Computed values

Compound  Method  ΔE vs. initial structure [eV]
Si: silicon with 1 As and 1 Sb added, and 3 Si removed, in charge state −1, structure 33726e  Ours   (PBEsol)  0.23